Calculated properties

AlMe2Cl adsorbed on diamond(100)-(2×1), with one H on each dimer atom, molecular adsorption, coverage 0.99 nm⁻² | r2SCAN+rVV10 | slab deformation energy: 0.01 eV | distortion energy of the adsorbate, E_dist,ads: 0.03 eV | interaction energy of the strained adsorbate and surface in the distortion/interaction analysis: -0.49 eV | nonlocal dispersion contribution to the adsorption energy: -0.32 eV
ZrCp(NMe2)3 adsorbed on bare Cu2O(111), molecular adsorption, coverage 0.81 nm⁻² | r2SCAN+rVV10 (remark: partly dissociated, with a bond stretched by over 18%; distant slab atoms move, so it may depend on the cell's size; the surface is metastable, as it has a lower form) | slab deformation energy: 1.08 eV | distortion energy of the adsorbate, E_dist,ads: 2.41 eV | interaction energy of the strained adsorbate and surface in the distortion/interaction analysis: -6.66 eV | nonlocal dispersion contribution to the adsorption energy: -1.11 eV
butanal adsorbed on W(110), with half a layer of O in threefold hollows (2×1), coverage 0.88 per nm², intact | r2SCAN+rVV10 | slab deformation energy: 0.29 eV | distortion energy of the adsorbate, E_dist,ads: 2.71 eV | interaction energy of the strained adsorbate and surface in the distortion/interaction analysis: -4.87 eV | nonlocal dispersion contribution to the adsorption energy: -0.51 eV
GaMe3 adsorbed on β-Si3N4(0001) with 6.0 NH2 and 6.0 NH per nm², coverage 0.67 per nm², intact | r2SCAN+rVV10 | slab deformation energy: 0.29 eV | distortion energy of the adsorbate, E_dist,ads: 0.33 eV | interaction energy of the strained adsorbate and surface in the distortion/interaction analysis: -1.69 eV | nonlocal dispersion contribution to the adsorption energy: -0.32 eV
Pt(MeCp)Me3 adsorbed on amorphous Al2O3 with 7.2 F per nm², coverage 0.90 per nm², intact | r2SCAN+rVV10 (remark: one small patch, and a learned potential made the glass; the surface is metastable, as it has a lower form) | slab deformation energy: 0.52 eV | distortion energy of the adsorbate, E_dist,ads: 0.20 eV | interaction energy of the strained adsorbate and surface in the distortion/interaction analysis: -1.87 eV | nonlocal dispersion contribution to the adsorption energy: -0.46 eV
SiH3(NEt2) adsorbed on Ru(0001), with a full layer of H in fcc hollows, molecular adsorption, coverage 0.99 nm⁻² | r2SCAN+rVV10 | slab deformation energy: 1.74 eV | distortion energy of the adsorbate, E_dist,ads: 1.74 eV | interaction energy of the strained adsorbate and surface in the distortion/interaction analysis: -4.23 eV | nonlocal dispersion contribution to the adsorption energy: -0.68 eV
SiH(NMe2)3 adsorbed on bare α-quartz SiO2(0001), closed by siloxane bridges, molecular adsorption, coverage 0.70 nm⁻² | r2SCAN+rVV10 | slab deformation energy: 0.00 eV | distortion energy of the adsorbate, E_dist,ads: 0.03 eV | interaction energy of the strained adsorbate and surface in the distortion/interaction analysis: -0.57 eV | nonlocal dispersion contribution to the adsorption energy: -0.43 eV
phenol adsorbed on bare CoSi2(111), ending in a Si-Co-Si trilayer, molecular adsorption, coverage 0.91 nm⁻² | r2SCAN+rVV10 | slab deformation energy: 0.48 eV | distortion energy of the adsorbate, E_dist,ads: 1.87 eV | interaction energy of the strained adsorbate and surface in the distortion/interaction analysis: -3.19 eV | nonlocal dispersion contribution to the adsorption energy: -0.59 eV